DFT results

TiPdZn2 (space group P4/mmm), (110) slab, 6.4 Å film
functional: PBEsol
specific surface energy: 1.6 J/m²

YPt2Si2 (space group P4/nmm), neutral V_Pt (5-fold site), 30-atom cell
functional: PBEsol
remark: doubtful: the average over energy may be far from the value at the Fermi level itself, and can even change the other way
N(E) within ~0.4 eV of EF: 0.474 states/eV per atom